First-principles data

When Co3 Sr1 (space group R-3m) (using the SrCu<sub>3</sub> cell parameters) is calculated with PBEsol, the density of states within about 0.2 eV of the Fermi energy is 1.029 states/eV per atom, the average v<sub>F</sub> is 2.890 10⁵ m/s, the spin polarization near the Fermi level is -57.68 % and the maximum site-projected spin moment is 1.568 μB.

We ran r2SCAN on indium arsenide (space group P-6m2) and found that its density of states within about 0.2 eV of the Fermi energy is 0.511 states/eV per atom.

We ran PBEsol on Cr3 Fe1 (space group Cmcm) and found that its density of states within about 0.2 eV of the Fermi energy is 1.151 states/eV per atom, its spin polarization near the Fermi level is 50.87 % and its maximum site-projected spin moment is 1.039 μB.

We ran optB88-vdW on VCr2Mn3 (space group P4/mmm) (+3.38% shear strain between [001] and [110]) and found that its density of states within about 0.2 eV of the Fermi energy is 1.357 states/eV per atom.